| Compound | Symmetry | Method | Bandgap difference (lowest direct − fundamental, DD-r2SCANH) [eV] |
|---|---|---|---|
| skutterudite Sn3Ir2Se3 | - | DD-r²SCANH with spin-orbit coupling | 0.00 |
| Li4Bi2O5 | Cmcm | DD-r²SCANH with spin-orbit coupling | 0.00 |
| Au3TaTe4 | P-43m | DD-r²SCANH with spin-orbit coupling | 0.22 |
| sodium magnesium fluoride (NaMgF3) | R3c | DD-r²SCANH | 0.00 |
| Cs2MgH4 | I4/mmm | DD-r²SCANH with spin-orbit coupling | 0.17 |
| LaTeCl | Pnma | DD-r²SCANH with spin-orbit coupling | 0.00 |
| BaPbBr2F2 | P4mm | DD-r²SCANH with spin-orbit coupling | 0.10 |
| potassium iodate (KIO3) | I-42m | DD-r²SCANH with spin-orbit coupling | 0.00 |